Simulation summary

* Cu2GeSe4 [I-42m]: r²SCAN plasma frequency 3.21 eV, rms Fermi velocity 3.36 ×10⁵ m/s, resistivity times mean free path 17.5 ×10⁻¹⁶ Ω m², lowest plasma frequency 3.20 eV, highest plasma frequency 3.23 eV, resistivity times mean free path along best axis 17.5 ×10⁻¹⁶ Ω m²